## orthorhombic Cs2Fe4PSb3 (Amm2, No. 38)
PET-OMat-S (machine-learned potential) results
remark: doubtful: the cell and its end members may not have kept one structure
excess enthalpy over a mechanical mixture of I4/mmm CsFe2P2 and I4/mmm CsFe2Sb2: 38.38 meV per atom

## CsFe2SbP (Cmcm)
PET-OMat-S (machine-learned potential) results
remark: doubtful: the cell and its end members may not have kept one structure
excess enthalpy over a mechanical mixture of I4/mmm CsFe2P2 and I4/mmm CsFe2Sb2: 48.44 meV per atom